{"compound": "Cr2S3", "space_group": "R-3c", "method": "r²SCAN", "ΔEf [eV per atom]": -1.0, "expt.": "Cr2S3 (phase not stated): formation enthalpy = -110 kcal/mol, or -0.954 eV/atom (298 K)"}